MoF6 adsorbed on Si0.5Ge0.5(100) with OH on the Si and H on the Ge of each dimer, on alternate sides of the row, coverage 0.82 per nm², intact
functional: r2SCAN+rVV10
remark: the gap nearly closes, so it's sensitive to the cell and method; one random arrangement of the alloy; at best metastable, as a reacted form is lower in r2SCAN+rVV10
nonlocal correlation contribution to the adsorption energy (dispersion): -0.22 eV

SiH(NMe2)3 adsorbed on fluorinated rutile SnO2(110), with 4.7 terminal F and 4.7 bridging F per nm², coverage 0.78 per nm², intact
functional: r2SCAN+rVV10
remark: the gap nearly closes, so it's sensitive to the cell and method; at best metastable, as a reacted form is lower in r2SCAN+rVV10
nonlocal correlation contribution to the adsorption energy (dispersion): -0.53 eV

F2 adsorbed on bare β-Si3N4(0001), coverage 0.67 per nm², reacted: split into 2 × F (on Si), 1 F-F bond opened
functional: r2SCAN+rVV10
remark: the surface is metastable, as it has a lower form
nonlocal correlation contribution to the adsorption energy (dispersion): -0.10 eV